At the ωB97M-V//ωB97X-D3(BJ) level, the gas-phase dissociation Hf(SH)3⁻ (rearranged) → Hf(SH)2 + SH⁻ (remark: not checked against measurements) shows a ΔE_diss(0 K) of 5.07 eV.
According to RPBE, a B atom occupying a Si lattice site (B_Si) in C54 titanium disilicide in Fddd, No. 70 (remark: not checked against measurements) has a lowest eigenvalue of the elastic dipole tensor (positive for lattice expansion) of -7.2 eV, a second-largest principal component of the elastic dipole tensor (positive if the defect expands the lattice) of -4.6 eV and a maximum eigenvalue of the elastic dipole tensor P_ij (positive = expansive) of -4.2 eV.